* GeSi5 (I-4m2), wavelength: 800: HSE06 with independent particles HSE06 high-frequency dielectric constant in the independent-particle approximation 10.59